compound; symmetry; case; functional; result
orthorhombic IrB; Cmcm; +3% biaxial strain in the (010) plane; hybrid DFT (HSE06); "near-Fermi-level density of states (DOS, window half-width ≈ 0.2 eV) 0.068 states/eV per atom; E_strain 38.02 meV/atom; mean in-plane normal stress in the tension-positive convention 17.32 GPa"
rhombohedral BaPdAuGa; R3m; -; WC; "near-Fermi-level density of states (DOS, window half-width ≈ 0.2 eV) 0.532 states/eV per atom; mean magnitude of the group velocity on the Fermi surface 5.928 10⁵ m/s"